Simulation summary

Compound	Symmetry	Case	Theory	Remark	Result
MoCo4Al5	P4/mmm, tetragonal	-2% isotropic strain within the (100) plane	MS-PBEl	doubtful: the average over energy may be far from the value at the Fermi level itself, and can even change the other way	D(E) averaged from about 0.2 eV below to about 0.2 eV above E_F 0.559 states/eV per atom
Ba2Ca2LiZn	Amm2	-	GGA-PBEsol	-	D(E) averaged from about 0.2 eV below to about 0.2 eV above E_F 1.042 states/eV per atom
Zr3Se5Te	R3, rhombohedral	-4.5% isotropic strain within the (0001) plane	rev-vdW-DF2	-	D(E) averaged from about 0.2 eV below to about 0.2 eV above E_F 0.254 states/eV per atom; E_strained − E_unstrained 39.86 meV atom⁻¹; ⟨σ_∥⟩ (tension positive) -5.706 GPa
CoSn2 (cobalt distannide)	I4/mcm, tetragonal	under uniaxial strain of -2.25% in the [001] direction, other dimensions fixed	optB88-vdW	-	D(E) averaged from about 0.2 eV below to about 0.2 eV above E_F 0.541 states/eV per atom; E_strained − E_unstrained 4.714 meV atom⁻¹; applied uniaxial stress (σ > 0 for tension) -3.966 GPa
Sc3SiS2	Immm, orthorhombic	-0.5% isotropic strain within the (001) plane	LDA	-	D(E) averaged from about 0.2 eV below to about 0.2 eV above E_F 0.320 states/eV per atom
Nb2Co3Cu	R-3m, rhombohedral	-	GGA-PBEsol	-	D(E) averaged from about 0.2 eV below to about 0.2 eV above E_F 1.359 states/eV per atom; Hill-averaged shear modulus G_H 110.2 GPa; Hill Young's modulus E_H 287.2 GPa; second-order elastic constant C11 412.5 GPa; second-order elastic constant C12 157.7 GPa; second-order elastic constant C13 157.5 GPa
Sc3BiO	Pm-3m, cubic	cell parameters taken from Sc3InO	WC	-	D(E) averaged from about 0.2 eV below to about 0.2 eV above E_F 1.122 states/eV per atom
Gd2Rh3Al	R-3m, rhombohedral	at a pressure of 7.5 GPa	HSE	-	D(E) averaged from about 0.2 eV below to about 0.2 eV above E_F 0.297 states/eV per atom; spin polarization near the Fermi level 18.65 %; maximum atom-resolved spin moment 7.112 μ_B